Simulation summary

| Crystal | Symmetry | System | Functional | Remark | Result |
|---|---|---|---|---|---|
| PbBiO(PO4) | P-1 | - | DFT-r2SCAN | - | density 7.17 g/cc; formation energy with respect to competing phases -4 meV per atom; cohesive energy per atom 4.76 eV/atom |
| Al2O3: α-Al2O3 with 1 F and 2 O added, in charge state −1, structure e72425 | - | - | Our DFT code (PBEsol) | - | ΔE vs. initial structure -0.73 eV |
| Hf<sub>3</sub>CsTe<sub>2</sub> | P4/mmm | (0 0 1)-oriented surface, another cut | r2SCAN+rVV10 | - | specific surface energy 0.65 J/m^2 |
| Si: the Si(001) surface with 3 N and 2 O added, structure 87f17d | - | - | Our DFT code (PBEsol) | - | ΔE vs. initial structure -3.97 eV |
| BeZnS<sub>2</sub> | Pna2<sub>1</sub> | - | r2SCAN+rVV10 | - | net magnetic moment μ 0.00 Bohr magnetons per atom |
| SnS with 10^18.33 sodium dopant atoms per cubic centimetre, synthesized at 360 °C with the anion share set to 1 | - | - | VASP (PBEsol) | an upper limit | log10(compensating charge concentration [cm^-3]) 12 |
| AlTeI | R-3m | - | r2SCAN+rVV10 | - | heat of formation -0.64 eV/atom |
| SnIrDy | P-62m | - | DFT-r2SCAN | 4f moments left out | net magnetic moment μ 0.00 Bohr magnetons per atom |
| ordered Mg<sub>0.8</sub>Zn<sub>0.2</sub>O | I4/m | - | DD-RSH-CAM with spin-orbit coupling | - | theoretical DD-RSH-CAM minimum direct gap minus fundamental gap 0.29 eV |
| InCo<sub>4</sub>Ce | R3m | - | DFT-r2SCAN | the magnetic order is undecided | net magnetic moment μ 0.00 Bohr magnetons per atom |
| spinel CdAl2O4 | Fd-3m | - | DFT-r2SCAN | - | volume 10.5 Å^3/atom |
| PdLaGe<sub>2</sub> | Cmcm | - | DFT-r2SCAN | - | net magnetic moment μ 0.00 Bohr magnetons per atom |
| PdTe<sub>3</sub> | R-3m | - | r2SCAN+rVV10 | - | heat of formation -0.20 eV/atom |
| TlBi(PO4)2 | I-4 | - | r2SCAN+rVV10 | - | density 7.44 g/cc; formation energy with respect to competing phases 36 meV per atom; cohesive energy per atom 4.84 eV/atom |
| CuZr<sub>2</sub>Ge<sub>4</sub> | Cmcm | - | DFT-r2SCAN | - | volume 17.2 Å^3/atom |
| ZrBi<sub>2</sub>CaO<sub>6</sub> | P2<sub>1</sub>/c | - | DFT-r2SCAN | - | net magnetic moment μ 0.00 Bohr magnetons per atom |
| RhCuTl<sub>2</sub>Cl<sub>6</sub> | R3 | - | DFT-r2SCAN | - | density 5.29 g/cc; formation energy with respect to competing phases -3 meV per atom; cohesive energy per atom 3.09 eV/atom |
| Rh3Zn2Ge | Cmmm | - | DFT-r2SCAN | - | volume 13.4 Å^3/atom |
| Er2Ni2Ga | Immm | (001) surface | RPBE | on (001), nearest to Ni | DFT-RPBE N<sub>2</sub> dissociation barrier starting from the gas-phase molecule 0.69 eV; ΔE‡(N<sub>2</sub>* dissociation, RPBE) 0.99 eV; N<sub>2</sub> dissociation TS energy (RPBE) 0.69 eV; RPBE dissociative adsorption energy of N<sub>2</sub> (adjacent fragments) -1.56 eV |
| ZnCdHg<sub>2</sub>S<sub>4</sub> | R3m | - | r2SCAN+rVV10 | - | net magnetic moment μ 0.00 Bohr magnetons per atom |
| TiN/AlN/GaN heterostructure under +0% strain with seven AlN monolayers and In in monolayer 2 of the channel | - | - | Our DFT code (PBE) | planes in order from the GaN | sheet electron density 11.7 10¹²/cm²; avg. barrier height 1.80 eV; minimum rumpling of a nitride plane 0.58 Å; depth of the 2DEG in the channel 3.90 Å |
| Rb<sub>3</sub>BrCl<sub>2</sub> | P4/mmm | - | DFT-PBEsol | - | fixed-lattice dE_g/dT near 300 K -1.594 meV/K; electronic part of the relative permittivity from the PBEsol functional 2.8; ε<sub>0</sub> (PBEsol) 8.0; ⟨ħω⟩ of the polar modes (PBEsol) 19 meV |
| Cs3ScICl5 | C2/c | - | DFT-HSE06 | - | theoretical band gap 4.49 eV |
| ZrTl<sub>2</sub>S<sub>3</sub> | P2<sub>1</sub>/m | - | r2SCAN+rVV10 | - | heat of formation -1.18 eV/atom |